formula	space group	system	method	remark	result
Zr$_{4}$O$_{7}$Te	Pmm2	-2.4% uniaxial deformation along [010]	DFT (PBEsol)	-	elastic strain energy 4.664 meV/atom; uniaxial tensile stress (negative in compression) -4.340 GPa
rock-salt NaF	Fm-3m	+3% shear strain between [001] and [110]	PBE+D3	-	elastic strain energy 0.844 meV/atom; shear stress 0.733 GPa
tetragonal strontium titanium oxide	I4/mcm	under biaxial strain of +1.5% in the (001) plane	rigid-ion Morse (force field)	doubtful	elastic strain energy 4.181 meV/atom; average in-plane stress (tensile positive) 3.607 GPa
In2Ga6Se5S3	P3m1	+1.6% uniaxial strain along [11-20]	SevenNet-0+D3(BJ) (machine-learned potential)	-	elastic strain energy 1.280 meV/atom; uniaxial tensile stress (negative in compression) 1.018 GPa
WFeCo2P2	Pmc21	-3% biaxial strain in the (001) plane	DFT (PBE)	doubtful	elastic strain energy 25.67 meV/atom
GeF2	Pnma	+3% biaxial strain in the (010) plane	DFT (LDA)	-	elastic strain energy 3.211 meV/atom; average in-plane stress (tensile positive) 1.141 GPa
ordered Si$_{0.5}$Ge$_{2.5}$N$_{4}$	Pm	ε$_{biax}$ = +2.4% in the (001) plane, all other strains zero	CHGNet 0.3.0 (machine-learned potential)	-	elastic strain energy 14.76 meV/atom; average in-plane stress (tensile positive) 7.546 GPa
high cristobalite (silicon dioxide)	-	-1.2% uniaxial deformation along [001]	Vashishta (force field)	-	elastic strain energy 0.309 meV/atom; uniaxial tensile stress (negative in compression) -0.440 GPa
PbSn	R-3m	+3% biaxial strain in the (10-10) plane, other dimensions held	DFT (LDA)	doubtful	elastic strain energy 15.93 meV/atom
FeSi-type ruthenium monosilicide	P2$_{1}$3	-1.5% uniaxial deformation along [111]	vdW-DF-cx	-	elastic strain energy 3.265 meV/atom; uniaxial tensile stress (negative in compression) -5.357 GPa
WMo2Si6	C222	-2.4% uniaxial strain along [001], other dimensions held	DFT (r2SCAN)	-	elastic strain energy 11.69 meV/atom; uniaxial tensile stress (negative in compression) -11.97 GPa
VAsO$_{5}$ (vanadium(V) oxide arsenate)	P-1	under biaxial strain of +1% in the (001) plane	PBE+D3(BJ)	-	elastic strain energy 0.993 meV/atom; average in-plane stress (tensile positive) 1.309 GPa
GaAlO3	Cm	-2% biaxial strain in the (010) plane	MACE-MPA-0 (machine-learned potential)	-	elastic strain energy 9.679 meV/atom; average in-plane stress (tensile positive) -7.730 GPa
Ti$_{4}$CN$_{3}$	Cmmm	under biaxial strain of -0.5% in the (100) plane	GFN1-xTB (tight binding)	-	elastic strain energy 0.444 meV/atom; average in-plane stress (tensile positive) -2.115 GPa
In2AlAsSb2	P3m1	+1.6% biaxial strain in the (0001) plane	DFT (PBEsol)	-	elastic strain energy 4.569 meV/atom; average in-plane stress (tensile positive) 1.474 GPa
ordered Si$_{0.625}$Ge$_{0.375}$	P-43m	ε$_{biax}$ = +2.4% in the (111) plane, all other strains zero	Tersoff (force field)	-	elastic strain energy 16.01 meV/atom; average in-plane stress (tensile positive) 4.842 GPa
Li4MoFe3P4	Amm2	-3% biaxial strain in the (100) plane	DFT (PBE)	doubtful	elastic strain energy 12.12 meV/atom
ordered Hf$_{0.5}$Zr$_{0.5}$MoN$_{2}$	Pmm2	under biaxial strain of -2% in the (001) plane	SevenNet-0 (machine-learned potential)	-	elastic strain energy 10.78 meV/atom; average in-plane stress (tensile positive) -7.568 GPa
Cd3STe2	I-4m2	+1% biaxial strain in the (100) plane	PET-OMAD-S (machine-learned potential)	-	elastic strain energy 1.423 meV/atom; average in-plane stress (tensile positive) 0.733 GPa
WSeTe	-	2D slab, both in-plane lattice constants changed by +2.4%	DFT (PBEsol)	-	elastic strain energy 14.01 meV/atom; average in-plane stress (tensile positive) 2.770 N/m
CeB$_{3}$C$_{3}$	R3m	under biaxial strain of -1.5% in the (0001) plane	DFT (PBEsol)	-	elastic strain energy 2.325 meV/atom; average in-plane stress (tensile positive) -2.935 GPa
intermetallic Gd$_{2}$AuSn$_{4}$	P-4m2	+2.4% axial strain along [100] at fixed cross-section	SevenNet-l3i5 (machine-learned potential)	-	elastic strain energy 3.721 meV/atom; uniaxial tensile stress (negative in compression) 1.806 GPa
indium gallium nitride (InGa$_{5}$N$_{6}$)	Cm	under biaxial strain of +4.5% in the (001) plane	PET-OMAD-S (machine-learned potential)	-	elastic strain energy 42.05 meV/atom; average in-plane stress (tensile positive) 11.87 GPa
barium tantalum oxide (BaTaO$_{3}$)	Pm-3m	under biaxial strain of -3% in the (001) plane	PET-OMat-S (machine-learned potential)	-	elastic strain energy 32.68 meV/atom; average in-plane stress (tensile positive) -13.34 GPa